Simulation summary

LaPdScTe<sub>3</sub> (P2<sub>1</sub>/m, no. 11) was studied in r2SCAN+rVV10, where its mean Bader charge (La) equals 1.66 e, its mean Bader charge (Pd) equals -0.40 e, its mean Bader charge (Sc) equals 1.66 e and its mean Bader charge (Te) equals -0.97 e.

Within r2SCAN+rVV10, Bi<sub>3</sub>Sr<sub>4</sub> (I-43d, no. 220) is found to have a mean Bader charge (Sr) of 1.35 e and a mean Bader charge (Bi) of -1.81 e.

AuLa (Cmcm, no. 63) was studied in r2SCAN, where its mean Bader charge (La) equals 1.50 e and its mean Bader charge (Au) equals -1.50 e.

Within r2SCAN, Ag<sub>2</sub>Ca<sub>8</sub>Sn (C2/m, no. 12) is found to have a mean Bader charge (Ca) of 1.11 e, a mean Bader charge (Ag) of -3.03 e and a mean Bader charge (Sn) of -2.86 e.

Within r2SCAN+rVV10, K<sub>4</sub>P<sub>2</sub>PtS<sub>8</sub> (P-1, no. 2) is found to have a mean Bader charge (K) of 0.83 e, a mean Bader charge (Pt) of 0.22 e, a mean Bader charge (P) of 1.58 e and a mean Bader charge (S) of -0.84 e.

AsCaZr (I4/mmm, no. 139) was studied in r2SCAN, where its mean Bader charge (Ca) equals 1.35 e, its mean Bader charge (Zr) equals 0.63 e and its mean Bader charge (As) equals -1.98 e.

Within r2SCAN, LiSr3In2 (P-3m1) is found to have a mean Bader charge (Li) of 0.82 e, a mean Bader charge (Sr) of 1.23 e and a mean Bader charge (In) of -2.25 e.

Within r2SCAN, Ba<sub>3</sub>In<sub>4</sub>Pt<sub>4</sub> (Immm, no. 71) is found to have a mean Bader charge (Ba) of 1.26 e, a mean Bader charge (Pt) of -1.31 e and a mean Bader charge (In) of 0.37 e.

Within r2SCAN, K2Ir(IO3)6 (R-3) is found to have a mean Bader charge (K) of 0.89 e, a mean Bader charge (Ir) of 1.91 e, a mean Bader charge (I) of 2.67 e and a mean Bader charge (O) of -1.09 e.

CuTe<sub>2</sub>Zr (P2<sub>1</sub>/m, no. 11) was studied in r2SCAN+rVV10, where its mean Bader charge (Cu) equals 0.14 e, its mean Bader charge (Zr) equals 1.55 e and its mean Bader charge (Te) equals -0.85 e.

Within r2SCAN+rVV10, C<sub>6</sub>H<sub>12</sub>ClNO<sub>2</sub> (P2<sub>1</sub>, no. 4) is found to have a mean Bader charge (C) of 0.38 e, a mean Bader charge (H) of 0.17 e, a mean Bader charge (O) of -1.24 e, a mean Bader charge (N) of -1.10 e and a mean Bader charge (Cl) of -0.75 e.

As<sub>4</sub>Ni<sub>4</sub>Ti<sub>2</sub>Zr (Pm, no. 6) was studied in r2SCAN, where its mean Bader charge (Zr) equals 1.65 e, its mean Bader charge (Ti) equals 1.42 e, its mean Bader charge (Ni) equals -0.19 e and its mean Bader charge (As) equals -0.93 e.

Within r2SCAN, GaNiRhTi (F-43m, no. 216) is found to have a mean Bader charge (Ti) of 1.46 e, a mean Bader charge (Ni) of -0.44 e, a mean Bader charge (Rh) of -1.23 e and a mean Bader charge (Ga) of 0.21 e.

Ge<sub>2</sub>N<sub>2</sub>Sr<sub>3</sub> (P2<sub>1</sub>/m, no. 11) was studied in r2SCAN, where its mean Bader charge (Sr) equals 1.42 e, its mean Bader charge (Ge) equals -0.34 e and its mean Bader charge (N) equals -1.79 e.

Within r2SCAN, AgBiO<sub>6</sub>Y<sub>2</sub> (R3, no. 146) is found to have a mean Bader charge (Ag) of 0.62 e, a mean Bader charge (Y) of 2.27 e, a mean Bader charge (Bi) of 2.52 e and a mean Bader charge (O) of -1.28 e.

Within r2SCAN, Ti2V2Al3 (Cmmm) is found to have a mean Bader charge (Ti) of 0.77 e, a mean Bader charge (V) of -0.08 e and a mean Bader charge (Al) of -0.46 e.

Within r2SCAN, BaCd2 (Imma) is found to have a mean Bader charge (Ba) of 1.16 e and a mean Bader charge (Cd) of -0.58 e.

Within r2SCAN, Bi<sub>2</sub>MgO<sub>4</sub> (C2/m, no. 12) is found to have a mean Bader charge (Bi) of 1.83 e, a mean Bader charge (Mg) of 1.76 e and a mean Bader charge (O) of -1.35 e.

Within r2SCAN, Sr2Cu3Ga4Ge (P-4m2) is found to have a mean Bader charge (Sr) of 1.36 e, a mean Bader charge (Cu) of -0.49 e, a mean Bader charge (Ga) of -0.18 e and a mean Bader charge (Ge) of -0.55 e.

Within r2SCAN, BaCuSi2P3 (P21/m) is found to have a mean Bader charge (Ba) of 1.45 e, a mean Bader charge (Cu) of 0.19 e, a mean Bader charge (Si) of 1.52 e and a mean Bader charge (P) of -1.56 e.

Sc<sub>2</sub>SnZn<sub>16</sub> (R3m, no. 160) was studied in r2SCAN, where its mean Bader charge (Sc) equals 1.52 e, its mean Bader charge (Zn) equals -0.17 e and its mean Bader charge (Sn) equals -0.35 e.

Within r2SCAN, zinc zirconate (R-3c, no. 167) is found to have a mean Bader charge (Zn) of 1.31 e, a mean Bader charge (Zr) of 2.71 e and a mean Bader charge (O) of -1.34 e.

Ga<sub>2</sub>K<sub>2</sub>O<sub>7</sub>Sb<sub>2</sub> (P-3m1, no. 164) was studied in r2SCAN, where its mean Bader charge (K) equals 0.87 e, its mean Bader charge (Ga) equals 1.96 e, its mean Bader charge (Sb) equals 1.82 e and its mean Bader charge (O) equals -1.33 e.

Within r2SCAN, MnPtAuZn (I-4m2) is found to have a mean Bader charge (Mn) of 1.02 e, a mean Bader charge (Pt) of -0.92 e, a mean Bader charge (Au) of -0.67 e and a mean Bader charge (Zn) of 0.58 e.

Within r2SCAN, CaIrO<sub>4</sub> (P2<sub>1</sub>, no. 4) is found to have a mean Bader charge (Ca) of 1.63 e, a mean Bader charge (Ir) of 2.27 e and a mean Bader charge (O) of -0.97 e.

SrLa2HfO6 (R3) was studied in r2SCAN, where its mean Bader charge (Sr) equals 1.58 e, its mean Bader charge (La) equals 2.12 e, its mean Bader charge (Hf) equals 2.66 e and its mean Bader charge (O) equals -1.41 e.

Within r2SCAN, Fe<sub>2</sub>Te<sub>4</sub>V (C2/m, no. 12) is found to have a mean Bader charge (Fe) of 0.58 e, a mean Bader charge (V) of 1.09 e and a mean Bader charge (Te) of -0.56 e.

Within r2SCAN+U, NiFe3Sn2(PO4)6 (R3) is found to have a mean Bader charge (Ni) of 1.46 e, a mean Bader charge (Fe) of 1.87 e, a mean Bader charge (Sn) of 2.68 e, a mean Bader charge (P) of 3.89 e and a mean Bader charge (O) of -1.49 e.

Within r2SCAN, AlNi<sub>5</sub> (Cmmm, no. 65) is found to have a mean Bader charge (Ni) of -0.41 e and a mean Bader charge (Al) of 2.07 e.

Within r2SCAN+rVV10, Cl<sub>5</sub>PaTl (C2/c, no. 15) is found to have a mean Bader charge (Tl) of 0.80 e, a mean Bader charge (Pa) of 2.48 e and a mean Bader charge (Cl) of -0.66 e.

La<sub>2</sub>PdPt<sub>3</sub>Si<sub>4</sub> (P-4m2, no. 115) was studied in r2SCAN, where its mean Bader charge (La) equals 1.62 e, its mean Bader charge (Pd) equals -0.69 e, its mean Bader charge (Pt) equals -1.70 e and its mean Bader charge (Si) equals 0.64 e.

Within r2SCAN+rVV10, F<sub>2</sub>HgO<sub>6</sub>S<sub>2</sub> (P-3, no. 147) is found to have a mean Bader charge (Hg) of 1.35 e, a mean Bader charge (S) of 4.08 e, a mean Bader charge (O) of -1.34 e and a mean Bader charge (F) of -0.72 e.